* CoPdO3 (R-3), neutral Co-on-Pd antisite, 40-atom cell: r²SCAN+rVV10 (remark: doubtful: the cells may be in different spin or electronic states, so their differences needn't come from the stated change) density of states within about 0.4 eV of the Fermi level 0.420 states/eV per atom, net spin moment of the cell 9.004 μB